DFT results

crystal; symmetry; case; functional; remark; result
Co₇Mo₃W₂Nb; R3m; -; mBEEF; doubtful: it includes the strain energy of another functional's geometry; formation energy per atom 0.04 eV atom⁻¹
Al₄NiCo₅Ti₂; I4/mmm; +1.5% uniaxial deformation along [001], cell otherwise fixed; DFT (r2SCAN); -; "average DOS within approximately ±0.4 eV of the Fermi level 0.694 states/eV per atom; E_strain 2.459 meV per atom; uniaxial stress (tension positive) 3.741 GPa"
B2 ZnLu; Pm3̄m; -2.4% (001) biaxial strain; rev-vdW-DF2; -; "average DOS within approximately ±0.2 eV of the Fermi level 0.888 states/eV per atom; average Fermi velocity 3.706 10⁵ m/s; E_strain 6.266 meV per atom; mean biaxial stress (tension positive) -2.234 GPa"
delta′-dititanium nitride; I4₁/amd; +2.4% uniaxial deformation along [001], cell otherwise fixed; DFT (PBEsol); -; "average DOS within approximately ±0.2 eV of the Fermi level 0.398 states/eV per atom; E_strain 6.368 meV per atom; uniaxial stress (tension positive) 7.083 GPa"
MnNiSi; P63/mmc; -; DFT (r2SCAN); doubtful; formation energy per atom -0.46 eV atom⁻¹
LaNiBi2; P4/nmm; -; MACE-MPA-0 (machine-learned potential); -; lowest zone-center optical phonon frequency (negative if imaginary) -59.77 1/cm
Au₄K₂AsP; C2; ordered C2 structure; vdW-DF-cx; doubtful: it includes the strain energy of another functional's geometry; formation energy per atom -0.09 eV atom⁻¹
WFe2Ni; P4/mmm; +1.6% biaxial strain in the (001) plane, other dimensions held; DFT (r2SCAN); -; mean biaxial stress (tension positive) 8.060 GPa
CrMo₂Zr₂C₅; R3m; -1% strain applied along the [0001] axis; hybrid DFT (HSE06); -; calculated VBM–CBM gap 0.00 eV
CuFe2Se4; C2/m; -; MACE-MPA-0 (machine-learned potential); -; V/N 17.5 Å3/atom
B8 beryllium selenide; -; at p = 8 GPa; DFT (PBEsol); -; harmonic mean of the directional hole effective masses 0.393 m₀
VTiN₂; R3̄m; +1.2% strain applied along the [112̄0] axis; PET-OMAD-S (machine-learned potential); -; "E_strain 1.320 meV per atom; uniaxial stress (tension positive) 3.928 GPa"